| Crystal | Space group | Case | observed | Functional | Remark | net magnetic moment μ [μB/atom] |
|---|---|---|---|---|---|---|
| TiVO4 | I41md | -1% uniaxial strain along [100] | - | MGGAC | - | 0.2 |
| NiPt | No. 51 | - | NiPt (disordered, Fm-3m): saturation moment per atom = 0.25 μB (disordered, vibrating sample magnetometer) | MS1 | - | 0.7 |
| MnFe₂Pt₂Pd₅ | No. 99 | -1.6% biaxial strain parallel to (001) | - | DFT (LDA) | - | 1.1 |
| μ-Nb6Fe7 | R-3m | - | - | DFT-HSE06 | - | 1.3 |
| Co₂PtIr₂Al₃ | No. 25 | in the unit cell of Co₂PtNi₂Al₃ | - | MS-PBEl | - | 0.1 |
| Fe₂InGa₃Se₈ | No. 5 | ferromagnetic (001) planes stacked antiferromagnetically | - | DFT-PBEsol | - | 0.0 |
| HfV2In | P4/mmm | on the lattice of HfZr2In | - | AM05 | - | 0.8 |
| Cr3Se4 | P-1 | -1.5% biaxial strain in the (001) plane | - | HISS | - | 0.0 |
| MoMn₃ | No. 63 | - | - | HLE17 | doubtful | 1.9 |
| Cu₂MoCl₆ | No. 148 | - | - | DFT-HSE06 | - | 0.2 |
| RbMnSe₂ | No. 119 | - | - | SCAN+rVV10 | - | 1.0 |
| Rh₃Ni₃Cu | No. 8 | - | - | DFT-r2SCAN | - | 0.7 |